Calculated properties

## ScNi3Cu2 (R3m), (10-11) surface, no spin
DFT (r2SCAN) results
surface energy: 2.0 J/m2

## Lu12Zr10O34(BO4)(PO4) (Cm), (101) surface
DFT (r2SCAN) results
remark: perhaps lowered by a distortion
surface energy: 1.2 J/m2

## CsTcO4 (Pbcn), (121) surface
r2SCAN+rVV10 results
remark: perhaps lowered by a distortion
surface energy: 0.2 J/m2

## In2NNi4Pd2 (I4/mmm), (100) surface plane, without spin polarization
DFT (r2SCAN) results
surface energy: 1.4 J/m2

## Ga2MgN4Sn (I-42m), (112) surface plane
DFT (r2SCAN) results
remark: may be polar
surface energy: 2.0 J/m2

## BrC6S2Sc6Ta3 (P63/mmc), (0001) surface plane
DFT (r2SCAN) results
surface energy: 0.4 J/m2

## O8SnZr3 (P-43m), (211) surface plane
DFT (r2SCAN) results
surface energy: 1.4 J/m2

## As4HgSi2Zn (I-4), (102) surface plane
DFT (r2SCAN) results
surface energy: 0.7 J/m2

## FeN4V3 (P63/mmc), (10-12) surface plane
DFT (r2SCAN) results
surface energy: 2.6 J/m2

## Ta2Si (I4/mcm), (321) surface
DFT (r2SCAN) results
surface energy: 2.9 J/m2

## Ga4In4Mg5Se17 (I-4), (101) surface plane
r2SCAN+rVV10 results
surface energy: 0.6 J/m2

## Ir3Y4 (I-43d), (321) surface plane
DFT (r2SCAN) results
remark: perhaps lowered by a distortion
surface energy: 1.3 J/m2

## Ga29Ho15Sb (Cm), (11-1) surface plane
DFT (r2SCAN) results
surface energy: 1.2 J/m2

## AlAs2In (Pna21), (110) surface plane
DFT (r2SCAN) results
surface energy: 0.6 J/m2

## Nb2Re3Ta2W (Pn-3m), (211) surface plane
DFT (r2SCAN) results
surface energy: 3.5 J/m2

## Ba2NiPt2 (P-3m1), (0001) surface plane
DFT (r2SCAN) results
surface energy: 0.2 J/m2

## Ga2LaPt (Cmcm), (170) surface plane
DFT (r2SCAN) results
surface energy: 1.1 J/m2

## Zr4W3Mo3Re2 (C2/m), (100) surface
DFT (r2SCAN) results
surface energy: 3.1 J/m2

## MnPtSi (Pnma), (101) surface plane
DFT (r2SCAN) results
surface energy: 1.5 J/m2

## N2PaTh (P4/mmm), (210) surface plane
DFT (r2SCAN) results
surface energy: 1.7 J/m2

## LuCo2P2 (I4/mmm), (001) surface
DFT (r2SCAN) results
surface energy: 1.6 J/m2

## CrGaO4 (Cmcm), (010) surface plane
DFT (r2SCAN) results
surface energy: 0.4 J/m2

## TaIr7 (Fm-3m), (331) surface
DFT (r2SCAN) results
surface energy: 3.0 J/m2

## Al2Hf (Fd-3m), (311) surface plane
DFT (r2SCAN) results
surface energy: 1.8 J/m2

## Mo15N16 (Cm), (24-3) surface plane
DFT (r2SCAN) results
surface energy: 2.5 J/m2

## Ni4ScSi (Cmmm), (041) surface plane, without spin polarization
DFT (r2SCAN) results
surface energy: 2.1 J/m2

## Na2W3S4 (R-3), (11-20) surface
DFT (r2SCAN) results
surface energy: 0.9 J/m2

## BCSc (P63/mmc), (10-13) surface plane
DFT (r2SCAN) results
surface energy: 2.2 J/m2

## CsP4Pd2 (I4/mmm), (101) surface plane
DFT (r2SCAN) results
surface energy: 0.3 J/m2

## Ca6O8Ti (Fm-3m), (100) surface plane
DFT (r2SCAN) results
surface energy: 0.7 J/m2

## pyrochlore Ca2O7Ru2, (311) surface plane
r2SCAN+rVV10 results
remark: may be polar
surface energy: 1.7 J/m2

## Cl2H6Li3O6Sb (C2), (010) surface plane
r2SCAN+rVV10 results
remark: perhaps lowered by a distortion
surface energy: 0.4 J/m2